Simulation summary

With HSE06+SOC, we obtain for In0.5Al0.5As0.5P0.5/In0.75Ga0.25P on InP(001) an electron barrier from the first layer into the second of -0.398 eV, a hole barrier from the first layer into the second of -0.040 eV, a theoretical first layer's gap of 1.775 eV and a theoretical second layer's gap of 1.337 eV.